DFT results

Q: What does r²SCAN give for Pt3Hg2 (P-3m1)?
A: The volume is 17.2 Å3/atom.